DFT results

| Formula | Symmetry | Case | Functional | Remark | Bader charge on Re for defect charge state q = +1 [e] |
|---|---|---|---|---|---|
| Al4Sb3As | P-43m, No. 215 | rhenium-for-aluminum substitution (Re(Al)), alloy with an ordered atomic arrangement | r2SCAN+rVV10 | this charge state isn't settled | 0.17 |